Calculated properties

With PBEsol, we obtain for Ti5CoIn2N2 (No. 139) (remark: not the ground state; doubtful: the cell and its end members may not have kept one structure) an energy of mixing from Ti3InN and Co3InN in the Pm-3m structure of -6.762 meV/atom.